DFT results

Sr_In in indium nitride was studied in DD-RSH-CAM, where its nearest-neighbor Sr-N distance (charge state +1) equals 2.37 Å, its Sr displacement from the ideal lattice site, charge state +1 equals 0.15 Å, its nearest-neighbor Sr-N distance (charge state 0) equals 2.38 Å, its Sr displacement from the ideal lattice site, charge state 0 equals 0.16 Å, its nearest-neighbor Sr-N distance (charge state -1) equals 2.37 Å and its Sr displacement from the ideal lattice site, charge state -1 equals 0.01 Å.
Sr_Y in YAl₃N₄ (space group No. 8) (an ordered alloy) was studied in DD-RSH-CAM, where its nearest-neighbor Sr-N distance (charge state +3) equals 2.22 Å, its Sr displacement from the ideal lattice site, charge state +3 equals 0.28 Å, its nearest-neighbor Sr-N distance (charge state +1) equals 2.24 Å, its Sr displacement from the ideal lattice site, charge state +1 equals 0.19 Å, its nearest-neighbor Sr-N distance (charge state 0) equals 2.25 Å and its Sr displacement from the ideal lattice site, charge state 0 equals 0.16 Å.
Sr on Al's site in ScAl7N8 (space group Cm) (an ordered alloy, on the 2a site with 4 N neighbours at a mean 1.91 Å) was studied in DFT-HSE06 (remark: this charge state isn't settled), where its nearest-neighbor Sr-N distance (charge state +3) equals 2.20 Å, its Sr displacement from the ideal lattice site, charge state +3 equals 0.78 Å, its nearest-neighbor Sr-N distance (charge state +1) equals 2.28 Å, its Sr displacement from the ideal lattice site, charge state +1 equals 0.17 Å, its nearest-neighbor Sr-N distance (charge state 0) equals 2.29 Å and its Sr displacement from the ideal lattice site, charge state 0 equals 0.15 Å.